Calculated properties

TiNb3N4 [Pm-3m], (111) surface, ending in half a plane of N over TiNb3 by r²SCAN => mean surface energy 2.37 J/m², mean tensile surface stress averaged over directions 0.7 N/m
RbZn4(BO3)3 [P2/c, #13], Rb self-interstitial (Rb_i) by r2SCAN with HSE06 band edges (remark: further charges may be stable) => unpaired electrons (charge +1) 0.00, unpaired electrons (charge 0) 1